DFT results

## In2Ga2AlSb5 (#119)
hybrid DFT (HSE06) results
volume per atom: 31.4 A^3/atom